Crystal & Space group & Functional & Mixing energy relative to Sb$_4$S$_3$Te$_3$ and Sb$_4$Se$_3$Te$_3$ in the P1 structure [meV per atom] \\
\hline
Sb4Se2STe3 & P1 & PET-OMAD-S+D3(BJ) (machine-learned potential) & 1.186 \\